Simulation summary

Calculations on RuPt₃Cu₂Al₂ (space group Fmmm, No. 69) with WC (remark: doubtful: it includes the strain energy of another functional's geometry) yield an E_mix (ref. Pt₂CuAl and Ru₂CuAl, both P4/mmm) of 32.52 meV/atom.